{"compound": "UBe2C2 (uranium beryllium carbide)", "space_group": "P-3m1", "method": "the Hubbard-I limit (on PBEsol, with multiplets scaled as the lanthanides' are)", "Hubbard-I f-ion valence": 4, "valence-band-to-f charge-transfer energy in the Hubbard-I approximation [eV]": 1.4}
{"compound": "PtTe (platinum telluride)", "space_group": "R-3m", "method": "r²SCAN+rVV10", "mass density [g/cm^3]": 11.69, "cohesive energy [eV atom⁻¹]": 4.68, "N(EF) [per eV per atom]": 0.44}